First-principles data

r²SCAN+rVV10 run on HgBeSe2 (I-42d) finished: elastic shear modulus = 29 GPa, tensile modulus = 76 GPa
r2SCAN run on cubic double perovskite Ba2LuOsO6 finished: average volume per atom = 14 Å³ per atom
Boltzmann equation in r²SCAN+rVV10 run on CuIn3Sb2Te2 (P-4m2) finished: relative coherence contribution to the lattice thermal conductivity at room temperature (BTE, r2SCAN) = 1.07 %, ratio of maximum to minimum directional lattice thermal conductivity at room temperature from the Boltzmann transport equation with the r2SCAN functional = 1.29, smallest principal value of the lattice thermal conductivity tensor at room temperature from the Boltzmann transport equation with r²SCAN = 5.83 W/mK, ⟨Γ/ω⟩ (phonon BTE, r2SCAN, 300 K) = 1.36 %, isotropically averaged lattice contribution to the thermal conductivity at room temperature (vdW-corrected r2SCAN) = 7 W/mK
r²SCAN+rVV10 run on Zn3BeS4 (R3m) finished: ΔHf = -1.0 eV/atom
PBEsol+U, on the structure from r²SCAN run on FeAs2S4 (Pnma) finished: high-frequency relative permittivity = 11.15
r2SCAN run on CdSn3Ta2O9 (Cm) finished: volumetric mass density = 7.47 g/cc, energy above the lowest-energy combination of other phases = 96 meV/atom, cohesive energy = 5.57 eV/atom
derived from AMSET without the carriers' screening of phonons (r²SCAN's bands fitted to HSE06's, with spin-orbit coupling), and from the phonons' Boltzmann equation (r²SCAN) run on Sr3As4 (Fdd2) finished: peak p-type ZT at 900 K with the lattice thermal conductivity scaled from 300 K = 0.769
r2SCAN run on Zr2Ni6Cu (C2/m), (13-1) surface, no spin finished: surface formation energy = 2.4 J/m²